## Cu3Au-type MnPt3(111) surface
RPBE results
adsorption energy of C by RPBE: 2.74 eV

## Mn2Co3Al (P-3m1), (10-12) surface, slab: large
RPBE results
adsorption energy of C by RPBE: 1.068 eV
adsorption energy of CH3 by RPBE: 0.36 eV
adsorption energy of C less that of CH3 by RPBE: 0.71 eV

## CrCoSi(210) surface (Pnma, no. 62)
RPBE results
adsorption energy of C by RPBE: 1.94 eV

## KGaSb4(101) surface (Pnma, no. 62)
RPBE results
remark: relaxed again to a volume 12% larger than its try's
adsorption energy of C by RPBE: 4.24 eV

## Ag2ZnSiTe3S(010) surface (Cm, no. 8)
RPBE results
adsorption energy of C by RPBE: 4.10 eV

## PrIrAl6 (P4/mmm), (102) surface
RPBE results
adsorption energy of C by RPBE: 2.478 eV
adsorption energy of CH3 by RPBE: 0.28 eV
adsorption energy of C less that of CH3 by RPBE: 2.20 eV

## Zr2CoCuSn2 (P3m1), (10-12) surface
RPBE results
adsorption energy of C by RPBE: 1.35 eV

## LiPd5Bi2 (Pmma, no. 51)
RPBE results
remark: +3.14 eV on another face
adsorption energy of C by RPBE: 2.60 eV

## B2 MnNi(110) surface, slab: large
RPBE results
adsorption energy of C by RPBE: 2.06 eV
adsorption energy of O by RPBE: -0.46 eV
adsorption energy of C less that of O by RPBE: 2.52 eV

## La4Zn2O (I4/mmm), (001) surface
RPBE results
adsorption energy of C by RPBE: 2.67 eV

## Pt3Ge2(110) surface (Cmcm, no. 63)
RPBE results
adsorption energy of C by RPBE: 3.63 eV

## Hf2AlC MAX phase(0001) surface (P6_3/mmc, no. 194)
RPBE results
adsorption energy of C by RPBE: 1.43 eV

## RhSb2(100) surface (P2_1/c, no. 14), slab: large
RPBE results
adsorption energy of C by RPBE: 4.16 eV
adsorption energy of O by RPBE: 1.14 eV
adsorption energy of C less that of O by RPBE: 3.02 eV

## V5Mn6Ga (Immm), (001) surface, slab: large
RPBE results
adsorption energy of C by RPBE: 1.10 eV
adsorption energy of O by RPBE: -2.01 eV
adsorption energy of C less that of O by RPBE: 3.11 eV

## stannite Cu2CdSiTe4(001) surface (I-42m, no. 121)
RPBE results
remark: relaxed again to a volume 8% larger than its try's
adsorption energy of C by RPBE: 4.42 eV

## Cu3AsSeS3(010) surface (Cm, no. 8)
RPBE results
adsorption energy of C by RPBE: 3.11 eV